First-principles data

GaEt3 adsorbed on bare InP(110), coverage 0.68 per nm², intact by r2SCAN+rVV10 → shortest bond from adsorbate Ga to surface P 2.50 Å, largest change in Ga-C bond length on adsorption 0.068 Å